Within DFT (LDA), the (110) surface of TiTaMn (I4mm) (10.7 Å film) is found to have a density of states within about 0.2 eV of the Fermi energy of 0.846 states/eV per atom.